First-principles data

formula & space group & system & functional & remark & result \\
\hline
gas-phase dissociative ionization e⁻ + n-C5H12 → CH3CH2CHCH2CH3⁺ + H + 2 e⁻ & - & parent molecule: pentane & ωB97M-V//ωB97X-D3(BJ) & - & thermodynamic threshold energy at 0 K 11.16 eV \\
amorphous indium-gallium oxide (3:1 In:Ga) & - & O atom (neighbours In at 2.04 Å (which has 6 O), In at 2.06 Å (5 O), In at 2.07 Å (3 O); 3.63 Å from the defect) at an O vacancy (charge 0; the missing O was bonded to 4 In; nearest metals In at 1.8 Å, In at 2.2 Å, In at 2.3 Å, In at 2.4 Å and Ga at 3.6 Å) & LAK ΔSCF on r2SCAN geometries & not checked against measurements; a learned potential made the glass & O 1s binding energy relative to the average for oxygen in the defect-free film -0.61 eV \\
amorphous HfO$_{2}$ film surface with an areal OH density of 6.7/nm² & - & reaction O-[C5H13O2Si]* + Hf(MeCp)2Me(OMe) → O-Hf(MeCp)2(OMe)* + [C5H13O2Si]Me* (Hf(MeCp)2Me(OMe) = methoxo(methyl)bis(methylcyclopentadienyl)hafnium) at a full inhibitor layer of trimethoxy(propyl)silane (bound by Si(nPr)(OMe)3 + H* → SiC5H13O2* + CH4O; 2.5 per nm²), less one molecule per cell,, 1.19 nm² supercell, gas pressure 10 Pa & transition-state theory on optB88-vdW//r2SCAN+rVV10 & not checked against measurements; a spectator ligand has slipped on or left its metal; an unconfirmed saddle; one patch of a glass that a learned potential made; the product can fall back, so it assumes a further step that takes 1 s; with estimated vibrations & lg(r$_{net}$ / s⁻¹) per site, competing pathways excluded, T = 150 °C -15.6; lg(r$_{net}$ / s⁻¹) per site, competing pathways excluded, T = 250 °C -15.2; lg(r$_{net}$ / s⁻¹) per site, competing pathways excluded, T = 350 °C -15.6 \\
amorphous In-Ga-Zn-O (In:Ga:Zn = 5:1:3) & - & O atom (neighbours Zn at 1.90 Å (which has 5 O), In at 2.02 Å (5 O), In at 2.14 Å (6 O)), defect-free, melt-quenched sample 4, broadened by 1 eV, energy scale aligned to the experimental peak of ZnO & r2SCAN with half a core hole & not checked against measurements; a learned potential made the glass & O K-edge XAS peak cross-section (1st of 5 peaks) 0.49 Mb; O K-edge XAS peak cross-section (peak 2 of 5) 0.76 Mb; σ$_{peak}$ (O K-edge XAS, peak 3 of 5) 0.86 Mb; peak absorption cross section σ$_{peak}$ at the oxygen K edge (4th peak out of 5) 0.81 Mb; peak absorption cross section σ$_{peak}$ at the oxygen K edge (5th peak out of 5) 0.52 Mb \\
GaN (gallium(III) nitride) & - & point defect $\mathrm{Be_{i}}$, lowest-energy state along the hop path & HSE06 & a rival form or path lies close; not checked against measurements & lowest diagonal component of the elastic dipole tensor in its principal axes, for charge state +2 and a Fermi level at the valence band edge (positive if it swells the crystal) 8.4 eV; middle eigenvalue of the elastic dipole tensor, charge state +2, E$_{F}$ at the valence band maximum (positive for lattice expansion) 8.4 eV; highest principal component of the elastic dipole tensor, P$_{max}$ (charge state +2, Fermi level at the valence band maximum, positive for expansion of the host) 9.6 eV \\
formation of Al(CH$_{3}$CH(CH$_{2}$)CH$_{3}$)3* and Br* from Al(CH$_{3}$CH(CH$_{2}$)CH$_{3}$)3Br* on the Al$_{3}$Ti(110) slab terminated by Al atoms & - & - & r2SCAN+rVV10//rev-vdW-DF2 & this method puts whole depositions too far uphill & Δ$_{r}$E for separately adsorbed species -0.05 eV \\
CoSi2 & Fm-3m & P on Co's site & LAK + defect scattering theory & not checked against measurements & Δρ$_{0}$/c in the dilute limit 10.2 μΩ cm per at.% \\
one Ta atom on free-standing monolayer 1T-PtSe2 with two Se vacancies, one in each face and as close as they can be & - & - & rev-vdW-DF2 on r2SCAN+rVV10 geometries & the same calculation in r2SCAN+rVV10 missed its lab check; may not be converged; a lower state that displaces an atom of the sheet isn't counted & E$_{ads}$ at the most favorable site, referenced to the isolated atom, positive for binding 8.10 eV \\
Rh$_{2}$Si & Pnma & point defect $\mathrm{Rh_{Si}}$ & LAK + defect scattering theory & not checked against measurements & direction-averaged residual resistivity per atomic percent in the dilute limit 60.0 μΩ cm per at.% \\
reaction Br2* → 2 Br* on Mo/Si-terminated tetragonal MoSi2(110) & - & - & optB88-vdW//rev-vdW-DF2 & the same calculation in rev-vdW-DF2 missed its lab check; no saddle, as the path falls straight to the products; a reactant or product has no intact minimum & apparent barrier along the proposed path, referenced to the gas-phase reactant -3.48 eV \\
the reaction (Cp)* → cyclo[CCHCHCHCH]* + H* on Ru(10-15) & - & - & harmonic transition-state theory on optB88-vdW//rev-vdW-DF2 & the same calculation in rev-vdW-DF2 missed its lab check on barriers & log10 of the forward rate constant in s⁻¹ at 200 °C 8.9; log10 of the forward rate constant in s⁻¹ at 300 °C 9.6; log10 of the forward rate constant in s⁻¹ at 400 °C 10.1; base-10 logarithm of the per-site reverse rate constant in s⁻¹ at 300 °C and unit coverages 6.6 \\
graphite(0001) surface & - & one impact of a neutral 42 eV Ar atom, 0° off normal, aimed 0.1 Å from the center of the most open top-layer hollow, initial line of flight 1.32 and 1.36 Å from two top C atoms, T$_{sub}$ = 0 K, depth w.r.t. the uppermost host atom (+ below, − above) & r2SCAN molecular dynamics & the total energy wasn't well conserved; one trajectory, not a mean & potential energy change at 0.9 fs -0.02 eV; potential energy change at 5.5 fs 0.46 eV; potential energy change at 10.1 fs 3.83 eV; potential energy change at 15.2 fs 15.49 eV; potential energy change at 17.7 fs 21.24 eV; potential energy change at 24.9 fs 24.60 eV \\
hydroxylated anatase TiO$_{2}$(001) [4.7 terminal OH nm⁻², 3.1 OH nm⁻² → F] & - & 1.28 nm² surface cell & HSE06//r2SCAN+rVV10 & a rebuilt layer, which a real surface needn't reach & valence band edge of the slab, referenced to the vacuum level -9.43 eV; conduction band minimum of the slab relative to vacuum -5.48 eV \\
gaseous Nb(NtBu)Cl2⁻ & - & triplet, anion of: (tert-butylimido)dichloroniobium & PBE0-D3(BJ)//ωB97X-D3(BJ) & the singlet is spin-contaminated, so the true gap may differ much; a ground state's spin is unsure & singlet energy relative to the triplet (without ZPE) 0.17 eV \\
amorphous In-Ga-Zn oxide (In:Ga:Zn = 4:1:1) & - & In atom (bonded to 6 O; 3.93 Å from the defect) at an O vacancy (charge 0; the missing O was bonded to 4 In; nearest metals In at 1.6 Å, In at 2.0 Å, In at 2.2 Å, In at 2.6 Å and Ga at 3.7 Å) & HSE06 on r2SCAN geometries & such values missed their lab check, which had only other elements; a learned potential made the glass; it may ionize in a larger cell & ¹¹⁵In C_Q 306 MHz \\
SiO$_{2}$/GaN (polar faces) & - & Si atom (bonded to 4 O at 1.58 to 1.66 Å; 4.4 Å from the defect's centre; 2.4 Å into the amorphous SiO2 from the interface at the N face (000-1) of GaN) at interstitial H (charge -1; 4.0 Å into the amorphous SiO2 from the interface at the N face (000-1) of GaN) in a stack & PBEsol ΔSCF on HSE06 geometries & atoms' shifts narrowly missed their lab check; one small model of the interface; atoms move off their sites; the frozen core made Si's shifts 12% too large in test molecules & Si 2p final-state shift, referenced to the mean peak position in the interior of the pristine amorphous SiO$_{2}$ -0.30 eV \\
gaseous AlCl(NiPr2)⁻ & - & singlet, anion of: chloro(diisopropylamido)aluminium & ωB97X-D3(BJ) & - & aluminum–chlorine distance 2.318 Å; aluminum–nitrogen distance 1.874 Å; Cl-Al-N bond angle 103 degrees \\
reaction Co(CH3CH(CH2)CH3)(tmeda)Cl* + H* → Co(tmeda)Cl* + CH3CH(CH3)CH3* on Al/Co-terminated CoAl(110) & - & tmeda: tetramethylethylenediamine & optB88-vdW//rev-vdW-DF2 & this method puts whole depositions too far uphill; a bond is so stretched that an adsorbate may be little more than its pieces & Δ$_{r}$E for separately adsorbed species -0.60 eV \\
Ir(111) (clean surface) & - & surface Ir atom (bonded to H and 9 Ir, and to P of the adsorbate; 0.2 Å above the adsorbate-free surface's top heavy atom) beside reacted PH3 (split into PH2 (on Ir) and H (on Ir)), coverage = 0.98/nm2 & r2SCAN ΔSCF on r2SCAN+rVV10 geometries & its lab check passed, but had no case like this; other products may be lower & Ir 4f7/2 BE (vs. E$_{F}$, one-point calibration to experiment) 60.64 eV; Ir 4f7/2 core-level shift with respect to the substrate line -0.17 eV; initial-state contribution to the substrate-referenced iridium 4f7/2 binding-energy shift -0.35 eV; final-state (screening) contribution to the Ir 4f7/2 binding energy shift from the substrate line 0.18 eV \\
beta-silicon nitride & P6$_{3}$/m & nearest-neighbor $\mathrm{H_{i}}$–$\mathrm{P_{Si}}$ pair, total spin moment of 1 μB in the +1 charge state and 0 μB in the 0 charge state & r2SCAN & it has rearranged away from the named sites; one charge is never the lowest (negative U); such values missed their lab check & ħω_eff, charge state q = +1, along the +1/0 configuration coordinate 54 meV; energy released on relaxing charge state 0 from the equilibrium geometry of charge state +1 to its own 1.33 eV; Huang–Rhys factor on the q = 0 potential energy surface, starting from the q = +1 structure 20; ħω_eff, charge state q = 0, along the +1/0 configuration coordinate 61 meV; FWHM at 0 K of the luminescence from electron capture by a centre of charge +1 0.67 eV \\
interstitial O in amorphous In-Ga-Zn-O with an In:Ga:Zn atomic ratio of 1:3:2 & - & where the defect of charge 0 is a peroxide species, each O coordinated to Ga and Zn, the first at 1.92 and 2.12 Å, the second at 1.89 and 2.00 Å, respectively & HSE06 & a learned potential made the glass; not checked against measurements, and a related check on crystals missed; one site in one model & (0/2−) thermodynamic transition level above the valence band edge 1.72 eV \\
aqueous conversion of [Y(C2O4)(H2O)7]⁺ (tricapped trigonal prismatic, singlet, ligand bound by 2 carboxyl O) to [Y(C2O4)(H2O)5]⁺ (capped trigonal prismatic, singlet, ligand bound by 2 carboxyl O) & - & balanced by liquid water; ligand, in any protonation state: oxalate & ωB97M-V/SMD//B3LYP-D4 with no outer waters & not checked against measurements & standard Gibbs energy change at 25 °C -11.6 kJ/mol \\
Al$_{7}$GaN$_{8}$ & Cm & point defect $\mathrm{Er_{Ga}}$, chemically ordered alloy & DD-RSH-CAM & 4f levels left out & (+/0) thermodynamic transition level above the valence band edge 0.67 eV; (+/0) thermodynamic transition level below the conduction band edge 5.31 eV \\
dissociation of an isolated GaFI molecule into GaF and I⁻ upon capture of a free electron & - & - & PBE0-D3(BJ)//ωB97X-D3(BJ) & not checked against measurements & thermodynamic threshold energy at 0 K -2.08 eV \\
θ-tantalum mononitride & P-6m2 & point defect $\mathrm{Ir_{Ta}}$ & r2SCAN & a doubtful electronic state; not checked against measurements & defect relaxation volume 1.3 Å^3; formation energy sensitivity to equibiaxial tensile strain in the (001) plane, ∂E$_{form}$/∂ε -37 meV/%; strain coefficient of the formation energy for uniaxial stress along [100], tension positive -13 meV/% \\
Ti$_{5}$Si$_{3}$ (pentatitanium trisilicide) & P6$_{3}$/mcm & Ag impurity, chemical potentials bounded by the elemental phases or spontaneous vacancy formation, competing compounds not considered & optB86b-vdW on r2SCAN geometries & not checked against measurements & activation energy for interstitial diffusion at equilibrium under Ti-rich conditions, referenced to the most stable site 1.77 eV; activation energy for interstitial diffusion at equilibrium under Si-rich conditions, referenced to the most stable site 1.98 eV \\
scandium-doped wurtzite ZnO (4.17% of the cation sites) with 2.08% compensating cation vacancies & - & 0 GPa, Zn$_{45}$Sc$_{2}$O$_{48}$ quasirandom supercell, single configuration, one polar domain & r2SCAN+rVV10 & this method missed its lab check & d$_{31}$ -9.3 pm/V; d$_{15}$ -13.6 pm/V \\
amorphous In-Ga-Zn oxide (In:Ga:Zn = 3:2:1) & - & O atom (bonded to 3 In and 1 Zn; 3.50 Å from the defect) at interstitial H (charge -1; as a hydroxyl; nearest metals Zn at 2.3 Å, Ga at 2.5 Å, In at 2.7 Å, In at 2.7 Å and In at 2.7 Å) & HSE06 on r2SCAN geometries & such values missed their lab check; a learned potential made the glass; it may ionize in a larger cell; metals trap two of the electrons, and in HSE06 such forms are almost never as stable as charge +1; includes a lasting rearrangement of the glass & electric quadrupole coupling constant C_Q of the O-17 nucleus -1.37 MHz \\
InMe3 adsorbed on Ge(100)-(2×1), with one Cl on each dimer atom & - & non-dissociative adsorption, θ = 0.78 nm⁻² & r2SCAN+rVV10 & at best metastable, as a reacted form is lower in r2SCAN+rVV10 & min. d(In–Cl), adsorbate In to surface Cl 3.06 Å; maximum adsorption-induced In–C bond length change 0.012 Å \\
reaction step from MoF$_{5}$* and AlH$_{2}$* to MoF$_{4}$* and AlH$_{2}$F* on the Mo(110) facet & - & - & optB88-vdW//rev-vdW-DF2 & this method puts whole depositions too far uphill & Δ$_{r}$E for separately adsorbed species -1.42 eV \\
amorphous In-Ga-Zn-O (In:Ga:Zn = 10:1:1) & - & O atom (bonded to 2 In and 1 Ga; 2.83 Å from the defect) at an O vacancy holding one H (charge -1; as H on metal; the missing O was bonded to 3 In; nearest metals In at 2.1 Å, In at 2.2 Å, In at 2.3 Å, In at 2.6 Å and In at 3.6 Å) & LAK on r2SCAN geometries & such values missed their lab check; a learned potential made the glass; it may ionize in a larger cell; metals trap two of the electrons, and in HSE06 such forms are almost never as stable as charge +1 & electric quadrupole coupling constant C_Q of the O-17 nucleus 5.23 MHz \\
amorphous indium-zinc oxide (1:1 In:Zn) & - & O atom (bonded to 1 In and 3 Zn; 3.08 Å from the defect) at an O vacancy (charge +2; the missing O was bonded to 1 In and 3 Zn; nearest metals Zn at 1.9 Å, In at 2.1 Å, Zn at 2.2 Å, Zn at 3.1 Å and Zn at 3.2 Å) & LAK on r2SCAN geometries & such values missed their lab check; a learned potential made the glass; the sign means little, as η is near 1 & electric quadrupole coupling constant C_Q of the O-17 nucleus -1.07 MHz \\